Q: What does PBE+D3(BJ) give for Cd$_{2}$Zn$_{2}$SnGeO$_{8}$ [Pmm2]?
A: The ΔE$_{mix}$ vs. Pmma CdZnSnO$_{4}$ and Pmma CdZnGeO$_{4}$ is 7.643 meV/atom.